purple plague (#225), N at a vacancy of Au near Au on Al's site | PBEsol (remark: not checked against measurements) | formation energy relative to that of interstitial N next to a vacancy of Al -0.91 eV
IrAl (#221), N at a vacancy of Ir near Ir on Al's site | RPBE (remark: not checked against measurements; may not be converged with the cell's size) | formation energy relative to that of interstitial N next to a vacancy of Al -0.93 eV